* amorphous indium gallium oxide with an atomic In:Ga ratio of 2:1, In atom (bonded to 5 O at 2.08 to 2.29 Å), quenched structure 7, no defects: LAK on r2SCAN geometries (remark: such values missed their lab check, which had only other elements; a learned potential made the glass) quadrupole coupling C_Q of ¹¹⁵In 247 MHz
* (0001)-oriented hexagonal La₂O₃ with a hydroxylated surface carrying 10.0 OH sites per nm², surface O atom (bonded to H and 2 La, and to Zr of the adsorbate; donating an H bond to O; 0.1 Å below the adsorbate-free surface's top heavy atom) beside the adsorbed product of the step O-H* + O-Zr(C5H5)(NMe2)2* → (O)2Zr(C5H5)(NMe2)* + HNMe2 (earlier: ZrCp(NMe2)3 binds at O-H and loses NMe2 as HNMe2), adsorption density 0.83 nm⁻²: HSE06 ΔSCF on r2SCAN+rVV10 geometries (remark: its lab check passed, but had no case like this; one of several forms of this termination; the surface is metastable, as it has a lower form; the product may have lower forms; a little less sure, as it converged slowly) core-level O 1s binding energy (from the vacuum level of the adsorbate-free surface, calibrated to one measured line) 534.62 eV